Computed values

optB88-vdW run on AlIn3Ga6P10 [P1] (remark: doubtful: it includes the strain energy of another functional's geometry) finished: energy of mixing from In2Ga3P5 and Al2Ga3P5 in the Imm2 structure = 0.806 meV/atom